{"compound": "a-HfO₂ (6.7 OH/nm²)", "system": "reaction O-H* + Hf(NEtMe)4 → O-Hf(NEtMe)3* + HNEtMe (Hf(NEtMe)4 = tetrakis(ethylmethylamido)hafnium) at a full inhibitor layer of ethanol (bound by EtOH + OH* → C2H5O* + H2O; 5.9 per nm²), less one molecule per cell,, surface cell area 1.19 nm²", "method": "r²SCAN+rVV10", "remark": "one patch of a glass that a learned potential made", "reacting H-N distance at the transition state [Å]": 1.31, "reacting Hf-O distance at the transition state [Å]": 2.48, "reacting O-H distance at the transition state [Å]": 1.22, "reacting Hf-N distance at the transition state [Å]": 2.24}